Calculated properties

At the LDA level, trigonal ordered ZnS0.25Se0.75 [P3m1] shows a volume per atom of 21.0 Å3/atom.